DFT results

1. a-InGaZnO4 (cooling rate 3 K/ps), O atom (bonded to 2 Ga and 1 Zn; 2.60 Å from the defect) at interstitial H (charge -1; as H on metal; nearest metals Ga at 1.7 Å, Zn at 1.8 Å, Ga at 2.5 Å, In at 2.9 Å and In at 3.2 Å): r²SCAN (remark: such values missed their lab check; a learned potential made the glass; usually not the lowest form at this charge) ¹⁷O quadrupolar coupling constant C_Q -3.16 MHz, η (EFG) 0.74